Li6UO6 [R-3m, rhombohedral], biaxially strained by +3% in the (0001) plane
functional: DSH
theoretical smallest direct gap: 6.464 eV

RbAgSiCl6 [P312, trigonal], under an applied pressure of 4 GPa
functional: DD-r2SCANH
theoretical smallest direct gap: 5.962 eV
median optical transition energy: 13.15 eV